Computed values

With DFT (r2SCAN), we obtain for Si: the Si(001) surface with 2 N and 2 H added, structure 2206ae an E − E_initial of -0.46 eV.